Calculated properties

- gaseous BrCN⁺, doublet, cation of: cyanogen bromide: ωB97X-D3(BJ) net atomic charge of bromine in the Hirshfeld scheme 0.69 e, net atomic charge of carbon in the Hirshfeld scheme 0.21 e, net atomic charge of nitrogen in the Hirshfeld scheme 0.10 e, Br Hirshfeld spin population 0.45, C Hirshfeld spin population 0.07, N Hirshfeld spin population 0.48
- tetragonal P42/nmc phase of HfO2 with 1.56% of the O sublattice left vacant without charge compensation, coherent with the polar phase's (001) plane at -2% biaxial strain, in its own energetically preferred orientation, Hf32O63 simulation cell: HSE06 on r2SCAN+rVV10 geometries (remark: not checked against measurements) theoretical E_gap (counting any defect levels) 2.6 eV
- HfO4Si (I41/amd), P atom occupying a Si lattice site (PSi), charge state 0, total spin 1/2, approximate point group C2: r2SCAN on HSE06 geometries (remark: this charge is never the stable one) integrated spin density summed over all Hf sites 0.05 electrons, integrated spin density summed over all O sites 0.46 electrons, integrated spin density summed over all P sites 0.48 electrons, integrated spin density summed over all Si sites 0.01 electrons
- a-Al2O3 with OH coverage of 7.2 nm⁻², C atom (bonded to 2 H, C and Al; C-C 1.54 Å, C-Al 1.99 Å; one of 2 alike) of intact adsorbed AlEt3, adsorbed at a surface density of 0.90 × 10¹⁴ per cm²: PBEsol ΔSCF on r2SCAN+rVV10 geometries (remark: its lab check passed, but had no case like this; one small patch, and a learned potential made the glass; the surface is metastable, as it has a lower form) C 1s BE (vs. E_vac of the adsorbate-free surface, one-point calibration to experiment) 287.94 eV
- Pb grown pseudomorphically on Nb(100), 1 monolayer: r2SCAN+rVV10 work function 4.29 eV, minimum interatomic distance between the first monolayer and substrate Nb 3.10 Å, Bader charge per atom in the first layer -0.27 e, magnitude of the Hirshfeld spin moment per top-layer atom 0.00 μB
- polar orthorhombic (Pca21) ZrO2 with Nd on 6.25% of the cation sites and compensating vacancies on 1.56% of the O sites, stress-free, one quasi-random Zr30Nd2O63 cell, single domain, axis 1 the long one and 3 along the polarization as counted from fluorite: r2SCAN (remark: not checked against measurements) elastic stiffness coefficient c11 (Voigt notation) 325 GPa, elastic stiffness coefficient c22 (Voigt notation) 360 GPa, elastic stiffness coefficient c33 (Voigt notation) 359 GPa, elastic stiffness coefficient c23 (Voigt notation) 120 GPa, elastic stiffness coefficient c13 (Voigt notation) 100 GPa, elastic stiffness coefficient c12 (Voigt notation) 127 GPa
- surface reaction SiH4_ads → SiH3_ads + H_ads on Mo(110) with 1.7 × 10¹⁴ cm⁻² of preadsorbed (CH3)3CN, supercell area of 1.75 nm²: r2SCAN+rVV10//rev-vdW-DF2 (remark: the same calculation in rev-vdW-DF2 missed its lab check on clean surfaces' barriers; an adsorbed state may be short-lived; it may split as it lands; no saddle was found on the path) energy barrier of the proposed pathway from the adsorbed reactant 0.00 eV
- Cl-passivated Si(110), reaction PH3(g) + Cl* → PH2* + HCl(g) (exchange with a surface group; the two bonds swap partners) at a surface Si atom, 1.25 nm² supercell: rev-vdW-DF2//r2SCAN+rVV10 (remark: not checked against measurements; includes the strain of a crowded layer) activation barrier relative to the adsorbed state 3.14 eV, ETS relative to separated reactants 2.96 eV, reverse barrier from the adsorbed products 2.71 eV, energetic span of the reaction path, desorption included (largest rise from any state to a later one) 3.14 eV
- conversion of adsorbed NH2 and adsorbed oxygen into adsorbed NH and adsorbed OH on Al/Ir-terminated IrAl(110): optB88-vdW//rev-vdW-DF2 (remark: the same calculation in rev-vdW-DF2 missed its lab check) Ea relative to separately adsorbed reactants 1.07 eV
- Si2N2O in the amorphous state, reaction Si-O + H2 → Si-H + H-O of one molecule with one Si-O bond, one typical bond, r = 1.64 Å, θ(Si–O–Si) = 157°, nearest neighbors of attacked Si: 1 O and 3 N, of leaving O: 2 Si: PBE0-D3(BJ) on r2SCAN+rVV10 geometries (remark: barely checked against measurements; a learned potential made the glass; probably about 0.2 eV too low, to judge by coupled cluster on molecules) barrier height ΔE‡ relative to the infinitely separated molecule and glass 2.70 eV, activation energy relative to the molecule's lowest-energy state next to the bond 2.69 eV
- amorphous HfO2 with 6.7×10¹⁴ OH/cm², reaction [C4H10N]* + HfCp(NMe2)3 → NMe2* + [C4H10N]Hf(C5H5)(NMe2)2 (HfCp(NMe2)3 = (cyclopentadienyl)tris(dimethylamido)hafnium) at a full inhibitor layer of butylamine (bound by BuNH2 + OH* → C4H10N* + H2O; 4.2 per nm²), less one molecule per cell,, surface cell area 1.19 nm²: optB88-vdW//r2SCAN+rVV10 (remark: not checked against measurements; from a constrained structure, not a true saddle; one patch of a glass that a learned potential made; the constraint may raise the top) ETS relative to the separated reactants 0.24 eV, activation energy from the adsorbed state 1.32 eV
- gaseous PtF⁻, singlet, anion of: platinum monofluoride: r2SCAN-D4//ωB97X-D3(BJ) singlet–triplet splitting ΔEST (triplet minus singlet, no ZPE) 0.28 eV
- BN (F-43m), interstitial Li, in the growth that favours it most, with chemical potentials relative to the elements of -0.26 eV for Li: r2SCAN with HSE06 band edges (remark: a lower state may be missing; not checked against measurements) formation energy at the VBM for charge state +1 1.83 eV, E_form (EF at midgap) 4.73 eV
- the Al adatom on Al-terminated L12 Al3Sc(110), ideal cut, lowest-energy termination: PBEsol (remark: the same calculation in r2SCAN missed its lab check on pure metals' adatoms) migration barrier parallel to [001] 0.90 eV, ΔEf + ΔEm for diffusive transport along [001], stoichiometric crystal at 300 °C 1.13 eV, migration barrier across [001] 0.69 eV, effective diffusion barrier across [001], formation energy plus migration barrier, stoichiometric crystal at 300 °C 0.91 eV
- H2O on Ni-terminated δ-Ni2Si(100), indexed with b < a < c: optB88-vdW//rev-vdW-DF2 (remark: the same calculation in rev-vdW-DF2 missed its lab check) chemisorption or physisorption energy (negative if bound) -0.66 eV
- vapor-phase ligand metathesis of Nb(CH3O)5 with BH3 giving NbH(CH3O)4 and BH2OCH3: ωB97M-V//ωB97X-D3(BJ) (remark: not checked against measurements) heat of reaction ΔH at 298 K -40.4 kJ/mol, Gibbs free energy change for the reaction at 100 °C and 1 bar -48.0 kJ/mol, Gibbs free energy change for the reaction at 200 °C and 1 bar -49.8 kJ/mol, Gibbs free energy change for the reaction at 300 °C and 1 bar -51.4 kJ/mol, Gibbs free energy change for the reaction at 400 °C and 1 bar -53.0 kJ/mol